Simulation summary

According to G0W0@ωB97X-D3(BJ)//ωB97X-D3(BJ), gaseous InMe2(iPr-amd) (name: (N,N'-diisopropylacetamidinato)dimethylindium) (remark: not checked against measurements) has a negative of the energy of occupied level 26 relative to vacuum, counted from the highest, degenerate levels grouped of 23.5 eV, a negative of the energy of occupied level 27 relative to vacuum, counted from the highest, degenerate levels grouped of 23.6 eV, a negative of the energy of occupied level 28 relative to vacuum, counted from the highest, degenerate levels grouped of 24.9 eV, a negative of the energy of occupied level 29 relative to vacuum, counted from the highest, degenerate levels grouped of 26.7 eV and a negative of the energy of occupied level 30 relative to vacuum, counted from the highest, degenerate levels grouped of 28.8 eV.
At the G0W0@ωB97X-D3(BJ)//ωB97X-D3(BJ) level, gaseous SnCl3(hfac) (name: trichloro(hexafluoroacetylacetonato)tin) (remark: not checked against measurements) shows a negative of the energy of occupied level 26 relative to vacuum, counted from the highest, degenerate levels grouped of 22.9 eV, a negative of the energy of occupied level 27 relative to vacuum, counted from the highest, degenerate levels grouped of 24.6 eV, a negative of the energy of occupied level 28 relative to vacuum, counted from the highest, degenerate levels grouped of 24.9 eV, a negative of the energy of occupied level 29 relative to vacuum, counted from the highest, degenerate levels grouped of 25.3 eV, a negative of the energy of occupied level 30 relative to vacuum, counted from the highest, degenerate levels grouped of 25.3 eV and a negative of the energy of occupied level 31 relative to vacuum, counted from the highest, degenerate levels grouped of 25.8 eV.